Relaxed structures from a DFT study of Ni on Al's site in GaAlSb2 (P-4m2)

They can include metastable forms and reference structures, such as a clean host or a free molecule. Learned potentials proposed many of the starting structures, and made any amorphous part.

A periodic cell (Al11Ga12NiSb24, charge +1, net moment 2 μB), relaxed in HSE06:
48
Lattice="-4.3383 -8.6766 -6.1288 4.3383 -8.6766 6.1288 -8.6766 4.3383 6.1288" pbc="T T T"
Al -6.471 -6.498 -3.094
Ni -2.16 -6.505 -2.95
Sb -2.175 -8.683 -1.578
Sb -2.18 -4.331 -1.572
Sb -2.158 -13.035 -1.504
Sb -6.506 -8.668 -1.54
Sb -6.527 -4.33 -1.515
Ga 0.014 -17.308 0.019
Ga -4.325 -8.675 -0.035
Ga -8.69 -4.298 0.021
Ga -4.331 -4.336 -0.034
Sb -0.004 -10.855 1.526
Sb -4.334 -10.846 1.52
Sb -8.674 -6.506 1.523
Sb -4.338 -6.509 1.518
Sb -0.017 -6.51 1.516
Sb -4.351 -2.166 1.528
Sb -0.007 -2.162 1.522
Sb -8.805 -2.17 1.65
Sb 0.132 -15.18 1.654
Al -10.844 -6.539 3.027
Al -6.543 -2.176 3.03
Al -6.498 -10.837 3.058
Al -2.169 -10.841 3.06
Al -6.506 -6.506 3.058
Al -2.178 -6.512 3.061
Al -2.175 -2.168 3.051
Sb -6.507 -13.006 4.613
Sb -6.503 -8.679 4.613
Sb -2.19 -8.683 4.617
Sb 2.177 -8.657 4.629
Sb -6.508 -4.337 4.602
Sb -2.167 -4.338 4.595
Sb -6.504 -0.004 4.599
Ga -8.66 -8.717 6.147
Ga -0.01 -8.676 6.118
Ga -8.699 -4.339 6.085
Ga -4.335 -4.332 6.112
Ga -0.003 -4.34 6.119
Ga -8.696 -0.002 6.08
Ga -4.332 -0.004 6.107
Ga -4.351 -8.716 6.157
Sb -4.326 -6.508 7.655
Sb 0.012 -6.507 7.666
Sb -4.332 -2.169 7.659
Al -6.5 -6.473 9.156
Al -2.16 -6.505 9.193
Al -6.515 -2.168 9.16

A periodic cell (Al11Ga12NiSb24, net moment 3 μB), relaxed in HSE06:
48
Lattice="-4.3383 -8.6766 -6.1288 4.3383 -8.6766 6.1288 -8.6766 4.3383 6.1288" pbc="T T T"
Ga -4.328 -8.631 -6.094
Al -6.468 -6.496 -3.087
Ni -2.162 -6.504 -2.945
Sb -2.175 -8.692 -1.594
Sb -2.178 -4.321 -1.588
Sb -2.157 -13.04 -1.509
Sb -6.505 -8.671 -1.544
Sb -6.525 -4.331 -1.518
Ga 0.015 -13.056 0.032
Ga -4.318 -8.683 -0.033
Ga -0.031 -8.687 -0.041
Ga -8.689 -4.297 0.032
Ga -4.323 -4.329 -0.033
Sb 0.001 -10.85 1.524
Sb -4.338 -10.846 1.522
Sb -8.675 -6.509 1.519
Sb -4.331 -6.509 1.504
Sb -0.017 -6.509 1.501
Sb -4.352 -2.167 1.525
Sb 0 -2.167 1.521
Sb 0.127 -15.181 1.638
Sb -8.8 -2.171 1.631
Al -10.843 -6.547 3.046
Al -6.546 -2.173 3.034
Al -6.503 -10.84 3.068
Al -2.168 -10.843 3.064
Al -6.501 -6.509 3.054
Al -2.174 -6.513 3.06
Al -2.173 -2.167 3.052
Sb -6.51 -13.008 4.612
Sb -6.504 -8.674 4.609
Sb -2.188 -8.681 4.612
Sb 2.179 -8.651 4.622
Sb -6.51 -4.338 4.592
Sb -2.165 -4.337 4.589
Sb -6.509 -0.005 4.594
Ga -0.008 -8.674 6.124
Ga -4.337 -4.335 6.115
Ga -0.002 -4.342 6.127
Ga -8.705 0.007 6.086
Ga -4.334 -0.002 6.112
Ga -4.35 -8.716 6.167
Sb -4.33 -6.504 7.652
Sb 0.01 -6.509 7.666
Sb -4.334 -2.169 7.654
Al -6.501 -6.465 9.176
Al -2.165 -6.502 9.199
Al -6.52 -2.168 9.167

A periodic cell (Al11Ga12NiSb24, charge -2, net moment 1 μB), relaxed in HSE06 with forces of up to 0.10 eV/Å left:
48
Lattice="-4.3383 -8.6766 -6.1288 4.3383 -8.6766 6.1288 -8.6766 4.3383 6.1288" pbc="T T T"
Al -6.48 -6.506 -3.106
Al -2.171 -10.78 -3.011
Sb -2.183 -13.002 -1.55
Sb -2.168 -8.555 -1.585
Sb -2.169 -4.483 -1.63
Sb -6.497 -8.66 -1.521
Sb -6.487 -4.356 -1.529
Ga -0.023 -17.288 0.045
Ga -0.035 -13.073 0.028
Ga -8.682 -8.656 0.003
Ga -4.278 -8.694 -0.018
Ga -0.066 -8.708 -0.013
Ga -8.641 -4.269 0.033
Ga -4.263 -4.325 -0.037
Ga -0.078 -4.306 -0.034
Sb -4.347 -10.852 1.541
Sb 0.016 -10.872 1.528
Sb -8.683 -6.483 1.536
Sb -4.339 -6.505 1.514
Sb 0.004 -6.498 1.49
Sb -4.32 -2.167 1.527
Sb 0.022 -2.152 1.525
Sb 0.073 -15.17 1.599
Sb -8.738 -2.156 1.601
Al -2.158 -6.499 3.043
Ni -10.842 -2.208 2.999
Al -6.52 -2.159 3.025
Al -6.508 -10.852 3.094
Al -2.155 -10.864 3.065
Al 2.16 -10.909 3.119
Al -6.502 -6.51 3.073
Al 2.148 -6.506 3.06
Al -2.149 -2.146 3.063
Sb -6.508 -13.019 4.634
Sb -6.51 -8.676 4.624
Sb -2.166 -8.669 4.575
Sb 2.177 -8.686 4.585
Sb -6.533 -4.325 4.595
Sb -2.178 -4.331 4.595
Sb -6.525 -0.004 4.604
Ga 0.003 -8.675 6.121
Ga -4.361 -4.346 6.133
Ga -0.004 -4.343 6.134
Ga -4.311 -8.734 6.155
Sb -4.36 -6.523 7.658
Sb -0.019 -6.514 7.668
Sb -4.337 -2.165 7.661
Al -2.193 -6.501 9.208

A periodic cell (Al11Ga12NiSb24, charge -3), relaxed in HSE06:
48
Lattice="-4.3383 -8.6766 -6.1288 4.3383 -8.6766 6.1288 -8.6766 4.3383 6.1288" pbc="T T T"
Ga -4.341 -8.587 -6.047
Al -6.42 -6.505 -3.12
Al -2.155 -10.795 -2.979
Sb -2.147 -8.507 -1.669
Sb -2.14 -4.509 -1.669
Sb -2.155 -13.019 -1.516
Sb -6.472 -8.651 -1.513
Sb -6.47 -4.365 -1.519
Ga -4.22 -4.316 -0.056
Ga -4.335 -13.025 0.014
Ga -8.667 -8.652 -0.002
Ga -4.22 -8.698 -0.042
Ga -0.086 -8.715 -0.036
Ga -0.087 -4.292 -0.025
Ga -0.007 -13.119 0.081
Ga -8.622 -4.249 0.061
Sb -4.327 -10.854 1.546
Sb 0.031 -10.87 1.53
Sb -8.675 -6.491 1.545
Sb -4.323 -6.504 1.5
Sb 0.019 -6.505 1.484
Sb -4.321 -2.165 1.536
Sb 0.038 -2.148 1.549
Sb 0.215 -15.193 1.684
Sb -8.836 -2.172 1.675
Al -2.146 -6.51 3.039
Al -6.548 -2.157 3.01
Al -6.496 -10.857 3.1
Al -2.134 -10.877 3.073
Al 2.167 -10.898 3.144
Al -6.483 -6.516 3.07
Al 2.156 -6.506 3.068
Ni -10.818 -2.17 3.081
Al -2.144 -2.136 3.073
Sb -6.491 -13.021 4.646
Sb -6.502 -8.679 4.63
Sb -2.164 -8.676 4.587
Sb 2.191 -8.675 4.604
Sb -6.524 -4.323 4.593
Sb -2.168 -4.337 4.593
Sb -6.522 -0.011 4.611
Ga 0.01 -8.674 6.128
Ga -4.354 -4.354 6.133
Ga -4.311 -8.771 6.19
Sb -4.352 -6.526 7.666
Sb 0.003 -6.514 7.68
Sb -4.328 -2.166 7.66
Al -2.181 -6.501 9.218

A periodic cell (Al11Ga12NiSb24, charge -1), relaxed in HSE06 with forces of up to 0.14 eV/Å left:
48
Lattice="-4.3383 -8.6766 -6.1288 4.3383 -8.6766 6.1288 -8.6766 4.3383 6.1288" pbc="T T T"
Al -2.17 -10.715 -3.064
Al -6.486 -6.511 -3.113
Sb -2.179 -12.958 -1.553
Sb -2.165 -8.427 -1.57
Sb -2.182 -4.582 -1.572
Sb -6.504 -8.653 -1.519
Sb -6.496 -4.356 -1.538
Ga -0.001 -17.29 0.02
Ga -0.031 -13.075 0.015
Ga -8.685 -8.663 0.001
Ga -4.295 -8.662 -0.012
Ga -0.036 -8.664 -0.015
Ga -8.644 -4.275 0.02
Ga -4.307 -4.349 -0.015
Ga -0.041 -4.347 -0.025
Sb -0.001 -10.865 1.497
Sb -4.328 -10.845 1.523
Sb -8.675 -6.478 1.531
Sb -4.362 -6.505 1.548
Sb 0.007 -6.506 1.545
Sb -4.314 -2.169 1.522
Sb -0.001 -2.144 1.508
Sb 0.105 -15.168 1.632
Sb -8.784 -2.175 1.641
Ni -10.85 -2.167 3.006
Al -6.523 -2.169 3.009
Al 2.16 -10.974 3.057
Al -2.15 -10.86 3.061
Al -6.498 -10.846 3.073
Al -6.519 -6.508 3.098
Al -2.178 -6.504 3.066
Al 2.167 -6.506 3.073
Al -2.157 -2.15 3.074
Sb -6.492 -13.014 4.618
Sb -6.516 -8.689 4.622
Sb -2.173 -8.683 4.59
Sb 2.183 -8.729 4.589
Sb -6.519 -4.316 4.601
Sb -2.184 -4.335 4.603
Sb -6.513 -0.011 4.595
Ga 0.004 -8.684 6.112
Ga -4.359 -4.344 6.138
Ga -0.003 -4.333 6.121
Ga -4.33 -8.751 6.151
Sb -0.01 -6.51 7.646
Sb -4.341 -6.541 7.654
Sb -4.337 -2.165 7.663
Al -2.174 -6.507 9.201

A periodic cell (Al11Ga12NiSb24, charge -1, net moment 2 μB), relaxed in HSE06:
48
Lattice="-4.3383 -8.6766 -6.1288 4.3383 -8.6766 6.1288 -8.6766 4.3383 6.1288" pbc="T T T"
Al -6.551 -6.505 -3.079
Al -2.167 -10.786 -3.039
Sb -2.157 -8.544 -1.606
Sb -2.156 -4.465 -1.607
Sb -2.173 -12.996 -1.543
Sb -6.507 -8.667 -1.529
Sb -6.511 -4.345 -1.525
Ga -0.021 -17.319 0.025
Ga -0.027 -13.047 0.029
Ga -8.674 -8.668 0.01
Ga -4.291 -8.67 -0.036
Ga -0.042 -8.678 -0.026
Ga -8.658 -4.293 0.049
Ga -4.29 -4.342 -0.042
Ga -0.037 -4.334 -0.032
Sb -4.332 -10.838 1.517
Sb 0.002 -10.848 1.519
Sb -8.673 -6.501 1.542
Sb -4.339 -6.505 1.513
Sb -0.007 -6.506 1.513
Sb -4.296 -2.176 1.511
Sb 0.022 -2.166 1.513
Sb -0.024 -15.185 1.587
Sb -8.684 -2.169 1.634
Ni -10.878 -2.165 2.966
Al -6.461 -2.171 3.046
Al -2.162 -10.854 3.066
Al 2.16 -10.901 3.088
Al -6.498 -10.841 3.075
Al -6.499 -6.516 3.083
Al -2.174 -6.506 3.063
Al 2.155 -6.506 3.065
Al -2.142 -2.156 3.062
Sb -6.501 -12.999 4.631
Sb -6.509 -8.686 4.631
Sb -2.177 -8.678 4.598
Sb 2.168 -8.694 4.584
Sb -6.507 -4.333 4.603
Sb -2.174 -4.333 4.596
Sb -6.5 -0.008 4.602
Ga 0.002 -8.679 6.122
Ga -4.344 -4.344 6.14
Ga -0.002 -4.338 6.128
Ga -4.327 -8.725 6.176
Sb -4.35 -6.516 7.665
Sb -0.045 -6.51 7.656
Sb -4.339 -2.167 7.665
Al -2.192 -6.497 9.22

A periodic cell (Al11Ga12NiSb24, charge +1), relaxed in HSE06:
48
Lattice="-4.3383 -8.6766 -6.1288 4.3383 -8.6766 6.1288 -8.6766 4.3383 6.1288" pbc="T T T"
Ga -4.329 -8.616 -6.062
Al -6.622 -6.482 -3.046
Sb -2.161 -8.541 -1.725
Sb -2.181 -4.505 -1.722
Sb -6.514 -8.678 -1.558
Sb -2.154 -13.016 -1.494
Sb -6.562 -4.301 -1.494
Ga -4.301 -8.646 -0.099
Ga -4.311 -4.387 -0.099
Ga 0.01 -13.037 0.064
Ga -8.702 -4.295 0.102
Sb -4.327 -10.816 1.48
Sb -0.043 -10.815 1.513
Sb -8.64 -6.528 1.541
Sb -4.34 -6.521 1.496
Sb -0.022 -6.528 1.523
Sb -4.259 -2.203 1.459
Sb 0.002 -2.198 1.466
Sb 0.01 -15.161 1.776
Sb -8.685 -2.165 1.79
Ni -10.846 -2.177 2.937
Al 2.138 -10.822 3.038
Al -10.84 -6.526 3.004
Al -6.375 -2.2 3.049
Al -2.136 -2.182 3.037
Al -6.479 -10.818 3.068
Al -2.2 -10.818 3.071
Al -6.481 -6.522 3.09
Al -2.194 -6.522 3.064
Sb -2.21 -8.681 4.649
Sb -6.472 -4.348 4.615
Sb -2.173 -4.345 4.584
Sb -6.477 -0.021 4.594
Sb -6.497 -12.965 4.659
Sb -6.495 -8.692 4.665
Sb 2.166 -8.659 4.654
Ga -8.717 -4.306 6.026
Ga -8.713 -0.068 6.016
Ga -0.023 -8.666 6.135
Ga -4.316 -4.336 6.14
Ga -0.014 -4.326 6.112
Ga -4.319 -0.023 6.126
Ga -4.358 -8.705 6.239
Sb -4.337 -6.495 7.706
Sb -0.068 -6.485 7.655
Sb -4.325 -2.173 7.678
Al -6.515 -2.167 9.171
Al -2.184 -6.483 9.253

A periodic cell (Al11Ga12NiSb24, charge +1), relaxed in HSE06:
48
Lattice="-4.3383 -8.6766 -6.1288 4.3383 -8.6766 6.1288 -8.6766 4.3383 6.1288" pbc="T T T"
Ga -4.352 -8.633 -6.085
Al -6.614 -6.494 -3.057
Sb -2.163 -8.549 -1.662
Sb -2.172 -4.476 -1.653
Sb -6.512 -8.681 -1.551
Sb -2.166 -13.003 -1.515
Sb -6.547 -4.314 -1.505
Ga -4.307 -8.657 -0.074
Ga -4.32 -4.387 -0.072
Ga -0.014 -13.03 0.04
Ga -8.656 -8.696 0.008
Ga -8.694 -4.312 0.081
Sb -4.335 -10.825 1.497
Sb -0.035 -10.827 1.514
Sb -8.645 -6.524 1.547
Sb -4.346 -6.525 1.509
Sb -0.006 -6.525 1.522
Sb -4.261 -2.197 1.47
Sb 0.012 -2.187 1.478
Sb -0.04 -15.161 1.679
Sb -8.629 -2.155 1.693
Ni -10.848 -2.167 2.898
Al -10.841 -6.492 3.03
Al -2.131 -2.183 3.039
Al 2.136 -10.854 3.051
Al -6.485 -10.824 3.08
Al -2.195 -10.821 3.067
Al -6.487 -6.521 3.097
Al -2.182 -6.512 3.053
Al 2.163 -6.505 3.054
Al -6.382 -2.195 3.056
Sb -2.196 -8.67 4.628
Sb 2.157 -8.675 4.632
Sb -6.479 -4.345 4.62
Sb -2.174 -4.344 4.59
Sb -6.479 -0.018 4.604
Sb -6.504 -12.977 4.66
Sb -6.497 -8.689 4.664
Ga -8.701 -0.052 6.049
Ga -0.019 -8.667 6.133
Ga -8.716 -4.317 6.054
Ga -4.318 -4.335 6.147
Ga -0.011 -4.325 6.114
Ga -4.339 -8.688 6.209
Sb -4.341 -6.496 7.702
Sb -0.07 -6.489 7.657
Sb -4.325 -2.173 7.684
Al -2.19 -6.489 9.25

A periodic cell (Al11Ga12NiSb24, charge +1, net moment 2 μB), relaxed in DD-RSH-CAM:
48
Lattice="-4.3383 -8.6766 -6.1288 4.3383 -8.6766 6.1288 -8.6766 4.3383 6.1288" pbc="T T T"
Al -6.484 -6.506 -3.116
Ni -2.166 -6.504 -2.964
Sb -2.168 -13.029 -1.526
Sb -6.499 -8.665 -1.538
Sb -2.176 -8.732 -1.513
Sb -6.509 -4.347 -1.533
Sb -2.176 -4.276 -1.51
Ga -4.328 -8.697 -0.01
Ga -0.016 -8.698 -0.02
Ga -8.667 -4.305 -0.002
Ga -4.332 -4.312 -0.012
Ga -0.015 -4.312 -0.022
Sb 0.004 -10.869 1.542
Sb -8.672 -6.504 1.533
Sb -4.335 -6.506 1.527
Sb -0.012 -6.504 1.516
Sb 0.007 -2.147 1.547
Sb 0.064 -15.187 1.588
Sb -4.347 -10.862 1.555
Sb -8.74 -2.172 1.589
Sb -4.346 -2.149 1.558
Al -10.838 -6.525 3.043
Al -2.17 -6.504 3.048
Al -6.537 -2.166 3.027
Al -6.51 -10.847 3.069
Al -2.163 -10.847 3.057
Al -6.503 -6.507 3.054
Al -2.163 -2.162 3.054
Sb -6.508 -13.016 4.613
Sb -6.505 -8.677 4.606
Sb -2.18 -8.674 4.594
Sb 2.172 -8.664 4.599
Sb -6.515 -4.334 4.595
Sb -2.168 -4.336 4.591
Sb -6.513 0 4.601
Ga -8.678 -12.98 6.125
Ga -8.676 -8.714 6.126
Ga -4.334 -8.713 6.133
Ga -0.006 -8.676 6.109
Ga -4.338 -4.335 6.108
Ga -0.004 -4.341 6.118
Ga -4.332 0.002 6.104
Sb -4.334 -6.511 7.657
Sb -0.011 -6.511 7.675
Sb -4.334 -2.167 7.666
Al -6.499 -6.488 9.165
Al -2.177 -6.505 9.19
Al -6.517 -2.166 9.158

A periodic cell (Al11Ga12NiSb24, net moment 3 μB), relaxed in DD-RSH-CAM:
48
Lattice="-4.3383 -8.6766 -6.1288 4.3383 -8.6766 6.1288 -8.6766 4.3383 6.1288" pbc="T T T"
Al -6.482 -6.505 -3.107
Ni -2.164 -6.503 -2.965
Sb -2.168 -13.033 -1.532
Sb -6.499 -8.668 -1.544
Sb -2.174 -8.729 -1.53
Sb -6.507 -4.346 -1.538
Sb -2.173 -4.279 -1.526
Ga -0.007 -17.319 0.011
Ga -0.002 -13.052 0.009
Ga -4.324 -8.701 -0.008
Ga -0.021 -8.704 -0.016
Ga -8.667 -4.306 0.007
Ga -4.327 -4.31 -0.011
Ga -0.021 -4.308 -0.014
Sb 0.008 -10.865 1.54
Sb -8.674 -6.506 1.529
Sb -4.33 -6.507 1.515
Sb -0.011 -6.505 1.505
Sb 0.014 -2.151 1.546
Sb 0.06 -15.187 1.578
Sb -4.35 -10.859 1.552
Sb -8.732 -2.171 1.574
Sb -4.346 -2.152 1.551
Al -2.167 -6.506 3.049
Al -6.536 -2.164 3.033
Al -6.513 -10.848 3.078
Al -2.164 -10.848 3.062
Al -10.836 -6.53 3.06
Al -6.5 -6.51 3.053
Al -2.162 -2.162 3.056
Sb -6.512 -13.017 4.611
Sb -6.507 -8.673 4.601
Sb -2.178 -8.672 4.589
Sb 2.172 -8.659 4.593
Sb -6.516 -4.335 4.585
Sb -2.167 -4.336 4.585
Sb -6.517 0 4.595
Ga -4.334 -8.71 6.141
Ga -0.006 -8.674 6.117
Ga -4.341 -4.337 6.112
Ga -0.003 -4.343 6.126
Ga -4.334 0.002 6.109
Sb -4.338 -6.507 7.655
Sb -0.011 -6.511 7.674
Sb -4.335 -2.168 7.66
Al -6.501 -6.482 9.184
Al -2.179 -6.502 9.197
Al -6.52 -2.167 9.165

A periodic cell (Al11Ga12NiSb24, charge -2, net moment 1 μB), relaxed in DD-RSH-CAM:
48
Lattice="-4.3383 -8.6766 -6.1288 4.3383 -8.6766 6.1288 -8.6766 4.3383 6.1288" pbc="T T T"
Al -6.485 -6.511 -3.111
Al -2.166 -10.79 -3.005
Sb -2.183 -13.009 -1.559
Sb -2.168 -8.579 -1.587
Sb -2.166 -4.443 -1.605
Sb -6.496 -8.66 -1.527
Sb -6.482 -4.361 -1.543
Ga -0.032 -17.297 0.033
Ga -0.038 -13.077 0.026
Ga -8.68 -8.656 0.003
Ga -4.278 -8.698 -0.017
Ga -0.066 -8.714 -0.014
Ga -8.633 -4.278 0.025
Ga -4.269 -4.312 -0.027
Ga -0.071 -4.293 -0.022
Sb 0.016 -10.875 1.535
Sb -8.682 -6.485 1.545
Sb -4.336 -6.504 1.515
Sb 0 -6.499 1.489
Sb -4.32 -2.159 1.545
Sb 0.03 -2.146 1.541
Sb 0.055 -15.184 1.587
Sb -4.35 -10.854 1.55
Sb -8.717 -2.165 1.591
Al -2.158 -6.498 3.04
Ni -10.841 -2.19 2.989
Al -6.517 -2.155 3.03
Al -6.511 -10.854 3.097
Al -2.155 -10.864 3.065
Al 2.157 -10.899 3.123
Al -6.499 -6.512 3.071
Al 2.144 -6.506 3.054
Al -2.144 -2.145 3.065
Sb -6.508 -13.02 4.631
Sb -6.51 -8.677 4.618
Sb -2.167 -8.666 4.567
Sb 2.17 -8.681 4.569
Sb -6.531 -4.326 4.587
Sb -2.177 -4.331 4.588
Sb -6.526 -0.001 4.601
Ga 0.002 -8.675 6.122
Ga -4.359 -4.348 6.133
Ga -0.004 -4.344 6.135
Ga -4.309 -8.733 6.154
Sb -4.364 -6.523 7.666
Sb -0.027 -6.514 7.677
Sb -4.337 -2.166 7.667
Al -2.197 -6.5 9.21

A periodic cell (Al11Ga12NiSb24, charge -3), relaxed in DD-RSH-CAM:
48
Lattice="-4.3383 -8.6766 -6.1288 4.3383 -8.6766 6.1288 -8.6766 4.3383 6.1288" pbc="T T T"
Ga -4.344 -8.586 -6.046
Al -6.419 -6.506 -3.128
Al -2.153 -10.793 -2.971
Sb -2.147 -8.502 -1.677
Sb -2.139 -4.512 -1.675
Sb -2.154 -13.022 -1.523
Sb -6.47 -8.648 -1.519
Sb -6.468 -4.369 -1.526
Ga -4.217 -4.313 -0.057
Ga -4.334 -13.025 0.014
Ga -8.666 -8.65 -0.003
Ga -4.215 -8.701 -0.044
Ga -0.09 -8.719 -0.037
Ga -0.09 -4.287 -0.025
Ga -0.009 -13.122 0.082
Ga -8.618 -4.248 0.062
Sb 0.034 -10.871 1.537
Sb -4.323 -6.504 1.502
Sb 0.019 -6.505 1.484
Sb -4.32 -2.165 1.545
Sb -4.33 -10.853 1.553
Sb -8.677 -6.49 1.552
Sb 0.044 -2.147 1.558
Sb 0.22 -15.194 1.691
Sb -8.84 -2.172 1.681
Al -2.146 -6.508 3.036
Al -6.551 -2.156 3.005
Al -6.497 -10.858 3.104
Al -2.134 -10.878 3.074
Al -6.484 -6.515 3.069
Al 2.155 -6.506 3.064
Ni -10.817 -2.169 3.08
Al -2.141 -2.134 3.072
Al 2.166 -10.901 3.151
Sb -6.491 -13.024 4.645
Sb -6.502 -8.677 4.627
Sb -2.164 -8.674 4.58
Sb 2.192 -8.673 4.597
Sb -6.526 -4.321 4.586
Sb -2.168 -4.337 4.587
Sb -6.524 -0.012 4.607
Ga 0.01 -8.675 6.128
Ga -4.355 -4.355 6.132
Ga -4.308 -8.773 6.192
Sb -4.357 -6.527 7.672
Sb -0.001 -6.515 7.687
Sb -4.326 -2.166 7.665
Al -2.185 -6.503 9.219

A periodic cell (Al11Ga12NiSb24, charge -3), relaxed in DD-RSH-CAM with forces of up to 0.11 eV/Å left:
48
Lattice="-4.3383 -8.6766 -6.1288 4.3383 -8.6766 6.1288 -8.6766 4.3383 6.1288" pbc="T T T"
Al -6.48 -6.512 -3.115
Al -2.155 -10.796 -2.997
Sb -2.162 -13.013 -1.562
Sb -2.144 -8.589 -1.58
Sb -2.141 -4.439 -1.6
Sb -6.474 -8.657 -1.534
Sb -6.472 -4.367 -1.544
Ga -0.02 -13.074 0.042
Ga -4.32 -13.025 0.013
Ga -8.653 -8.661 0.015
Ga -4.253 -8.706 -0.006
Ga -0.036 -8.718 0.001
Ga -8.614 -4.287 0.043
Ga -4.248 -4.309 -0.024
Ga -0.043 -4.299 0
Ga -0.02 -17.296 0.051
Sb -4.335 -6.504 1.52
Sb 0.016 -6.509 1.504
Sb 0.06 -15.183 1.607
Sb -4.347 -10.859 1.568
Sb 0.025 -10.873 1.552
Sb -8.679 -6.49 1.563
Sb -8.707 -2.166 1.604
Sb -4.311 -2.166 1.563
Sb 0.043 -2.144 1.554
Al -2.143 -6.503 3.034
Ni -10.835 -2.191 3.005
Al -6.501 -2.157 3.034
Al -6.503 -10.855 3.108
Al -2.141 -10.863 3.07
Al 2.167 -10.896 3.133
Al -6.487 -6.515 3.078
Al 2.161 -6.507 3.059
Al -2.125 -2.146 3.067
Sb -6.497 -13.021 4.642
Sb -6.497 -8.678 4.625
Sb -2.143 -8.664 4.569
Sb 2.188 -8.678 4.564
Sb -6.514 -4.325 4.587
Sb -2.163 -4.338 4.58
Sb -6.51 -0.005 4.606
Ga 0.033 -8.678 6.136
Ga -4.337 -4.347 6.145
Ga -4.282 -8.726 6.169
Sb -4.362 -6.521 7.686
Sb -0.034 -6.514 7.692
Sb -4.337 -2.168 7.687
Al -2.189 -6.501 9.222

A periodic cell (Al11Ga12NiSb24, charge -1), relaxed in DD-RSH-CAM:
48
Lattice="-4.3383 -8.6766 -6.1288 4.3383 -8.6766 6.1288 -8.6766 4.3383 6.1288" pbc="T T T"
Al -6.545 -6.509 -3.083
Al -2.165 -10.802 -3.035
Sb -2.186 -12.999 -1.561
Sb -2.158 -8.596 -1.593
Sb -2.167 -4.427 -1.604
Sb -6.504 -8.67 -1.538
Sb -6.5 -4.35 -1.541
Ga -0.014 -17.309 0.027
Ga -0.042 -13.035 0.018
Ga -8.673 -8.671 0.011
Ga -4.295 -8.679 -0.028
Ga -0.038 -8.679 -0.016
Ga -8.648 -4.301 0.03
Ga -4.295 -4.337 -0.03
Ga -0.045 -4.317 -0.025
Sb -4.341 -10.842 1.528
Sb 0.004 -10.847 1.528
Sb -8.674 -6.5 1.542
Sb -4.338 -6.508 1.521
Sb -0.005 -6.496 1.514
Sb -4.3 -2.173 1.526
Sb 0.029 -2.153 1.522
Sb -0.027 -15.167 1.575
Sb -8.658 -2.178 1.608
Ni -10.862 -2.176 2.983
Al -2.164 -10.853 3.064
Al 2.156 -10.885 3.095
Al -6.502 -10.844 3.082
Al -6.501 -6.516 3.079
Al -2.17 -6.505 3.059
Al 2.153 -6.508 3.065
Al -6.462 -2.168 3.053
Al -2.139 -2.158 3.058
Sb -6.5 -13.007 4.622
Sb -6.514 -8.683 4.625
Sb -2.174 -8.677 4.586
Sb 2.176 -8.682 4.584
Sb -6.511 -4.335 4.597
Sb -2.175 -4.332 4.588
Sb -6.507 -0.005 4.602
Ga 0.003 -8.679 6.123
Ga -4.344 -4.348 6.142
Ga -0.004 -4.34 6.13
Ga -4.325 -8.723 6.167
Sb -4.358 -6.522 7.671
Sb -0.044 -6.513 7.667
Sb -4.339 -2.171 7.673
Al -2.196 -6.501 9.216

A periodic cell (Al11Ga12NiSb24, charge -1, net moment 2 μB), relaxed in DD-RSH-CAM:
48
Lattice="-4.3383 -8.6766 -6.1288 4.3383 -8.6766 6.1288 -8.6766 4.3383 6.1288" pbc="T T T"
Al -6.55 -6.509 -3.069
Al -2.16 -10.819 -3.032
Sb -2.161 -8.622 -1.573
Sb -2.154 -4.392 -1.568
Sb -2.184 -13.015 -1.547
Sb -6.501 -8.674 -1.527
Sb -6.5 -4.342 -1.537
Ga -0.03 -13.026 0.008
Ga -8.675 -8.671 0.01
Ga -4.298 -8.684 -0.016
Ga -0.032 -8.685 -0.013
Ga -8.647 -4.313 0.027
Ga -4.298 -4.337 -0.022
Ga -0.028 -4.317 -0.008
Sb -0.07 -15.182 1.529
Sb -4.346 -10.843 1.537
Sb 0.003 -10.845 1.532
Sb -8.667 -6.506 1.547
Sb -4.343 -6.51 1.526
Sb 0 -6.504 1.517
Sb -4.305 -2.174 1.524
Sb 0.024 -2.154 1.534
Sb -8.631 -2.171 1.57
Ni -10.871 -2.167 2.972
Al -2.167 -10.851 3.062
Al 2.156 -10.874 3.096
Al -6.506 -10.845 3.084
Al -6.497 -6.512 3.082
Al -2.168 -6.505 3.052
Al 2.159 -6.504 3.055
Al -6.461 -2.167 3.06
Al -2.145 -2.158 3.065
Sb -6.5 -13.009 4.619
Sb -6.506 -8.68 4.617
Sb -2.173 -8.673 4.579
Sb 2.155 -8.673 4.575
Sb -6.507 -4.334 4.599
Sb -2.178 -4.338 4.586
Sb -6.507 -0.004 4.601
Ga -0.006 -8.678 6.126
Ga 4.312 -8.653 6.132
Ga -4.343 -4.346 6.141
Ga -0.011 -4.335 6.131
Ga -4.319 -8.705 6.155
Sb -4.352 -6.515 7.676
Sb -0.038 -6.507 7.66
Sb -4.333 -2.17 7.667
Al -2.189 -6.502 9.217
